Simulation summary

AlAs0.5625P0.4375/In0.25Al0.75As interface, pseudomorphic on GaAs(001)
functional: HSE06 + SOC
electron barrier from the first layer into the second: 0.274 eV
hole barrier from the first layer into the second: -0.397 eV
computed first layer's gap: 1.914 eV
computed second layer's gap: 1.791 eV

KNbO3/AgNbO3 on AgNbO3(001)
functional: a dielectric-dependent hybrid + SOC
remark: this method failed a lab check: barrier for electrons
electron barrier from the first layer into the second: 0.065 eV

GaAs/Al0.5625Ga0.4375As0.9375Sb0.0625 interface, pseudomorphic on GaAs(001)
functional: HSE06 + SOC
electron barrier from the first layer into the second: 0.296 eV
hole barrier from the first layer into the second: 0.184 eV
computed first layer's gap: 1.304 eV
computed second layer's gap: 1.784 eV

CdS0.625Se0.375/ZnS0.3125Te0.6875 on InP(001)
functional: HSE06 + SOC
electron barrier from the first layer into the second: 0.954 eV
hole barrier from the first layer into the second: -0.937 eV
computed first layer's gap: 1.736 eV
computed second layer's gap: 1.752 eV

Al0.375Ga0.625As/Hg0.25Zn0.625Mg0.125S0.5Se0.5 on GaAs(110)
functional: HSE06 + SOC
remark: this method failed a lab check: barrier for electrons
electron barrier from the first layer into the second: -0.766 eV

MgS0.5625Se0.4375/GaAs0.5625P0.4375 interface, pseudomorphic on Ge(110)
functional: HSE06 + SOC
remark: this method failed a lab check: barrier for electrons
electron barrier from the first layer into the second: -0.307 eV

ZnS0.5Te0.5/Cd0.6875Mg0.3125S interface, pseudomorphic on ZnSe0.5Te0.5(001)
functional: HSE06 + SOC
electron barrier from the first layer into the second: -0.664 eV
hole barrier from the first layer into the second: 1.228 eV
computed first layer's gap: 2.085 eV
computed second layer's gap: 2.649 eV

SrZrO3/BiSc0.25Y0.75O3 interface, pseudomorphic on Ca0.5Pb0.5ZrO3(001)
functional: a dielectric-dependent hybrid + SOC
remark: this method failed a lab check: barrier for electrons
electron barrier from the first layer into the second: -0.916 eV

Si0.3125Ge0.65625Sn0.03125/Ge interface, pseudomorphic on Ge(001)
functional: HSE06 + SOC
electron barrier from the first layer into the second: 0.101 eV
hole barrier from the first layer into the second: -0.172 eV
computed first layer's gap: 0.786 eV
computed second layer's gap: 0.716 eV

AlAs0.375Sb0.625/In0.625Ga0.375As on AlAs0.375Sb0.625(001)
functional: HSE06 + SOC
electron barrier from the first layer into the second: -1.073 eV
hole barrier from the first layer into the second: 0.012 eV
computed first layer's gap: 1.489 eV
computed second layer's gap: 0.429 eV

β-Al1.25In0.5Ga0.25O3/β-Ga2O3 interface, pseudomorphic on β-Ga2O3(−201)
functional: a dielectric-dependent hybrid + SOC
electron barrier from the first layer into the second: -0.624 eV
computed first layer's gap: 5.586 eV
computed second layer's gap: 5.050 eV

Hg0.5Cd0.5S0.625Se0.375/ZnS0.25Te0.75 interface, pseudomorphic on ZnS0.25Te0.75(001)
functional: HSE06 + SOC
electron barrier from the first layer into the second: 1.520 eV
hole barrier from the first layer into the second: -0.575 eV
computed first layer's gap: 0.875 eV
computed second layer's gap: 1.820 eV

LaScO3/CaZr0.5Hf0.5O3 on LaScO3(001)
functional: a dielectric-dependent hybrid + SOC
remark: this method failed a lab check: barrier for electrons
electron barrier from the first layer into the second: -0.349 eV

KTaO3/Sr0.5Pb0.5Zr0.5Sn0.5O3 interface, pseudomorphic on KTaO3(001)
functional: a dielectric-dependent hybrid + SOC
remark: this method failed a lab check: barrier for electrons
electron barrier from the first layer into the second: 1.125 eV

In0.8125Al0.1875As0.25P0.75/In0.5625Al0.4375As interface, pseudomorphic on InP(001)
functional: HSE06 + SOC
electron barrier from the first layer into the second: 0.009 eV
hole barrier from the first layer into the second: -0.180 eV
computed first layer's gap: 1.464 eV
computed second layer's gap: 1.293 eV

Hg0.5Zn0.5S0.0625Se0.9375/GaP0.375Sb0.625 interface, pseudomorphic on In0.875Al0.125P(110)
functional: HSE06 + SOC
remark: this method failed a lab check: barrier for electrons
electron barrier from the first layer into the second: 0.980 eV